Computed values

[DD-RSH-CAM] C (Fd-3m, #227), substitutional gadolinium atom (Gd_{C}) (remark: not converged with the cell's size; this method missed its lab check on levels): zero-phonon energy for electron capture at a centre of charge 0 = 3.09 eV, Franck-Condon shift d_FC for capture of an electron by a center of charge 0 = 0.38 eV, mean phonon energy E_ph for capture of an electron by the 0 charge state = 69 meV, classical barrier for nonradiative electron capture in the 0 charge state = 4.88 eV, peak emission energy E_em for electron capture at charge 0 (if radiative) = 2.71 eV, full width at half maximum of the emission band at 300 K for electron capture at charge 0 = 0.41 eV
[LAK on r²SCAN geometries] amorphous InGaZnO_x (In/Ga/Zn molar ratio 1/3/2), Ga atom (bonded to 4 O; 3.88 Å from the defect) at an O vacancy holding one H (charge -1; as H on metal; the missing O was bonded to 2 In and 1 Ga; nearest metals Ga at 1.8 Å, In at 1.8 Å, In at 2.0 Å, Ga at 3.2 Å and Ga at 3.2 Å) (remark: such values missed their lab check; a learned potential made the glass; it may ionize in a larger cell; metals trap two of the electrons, and in HSE06 such forms are almost never as stable as charge +1; the sign means little, as η is near 1): ⁷¹Ga quadrupole coupling constant (C_Q) = 18.3 MHz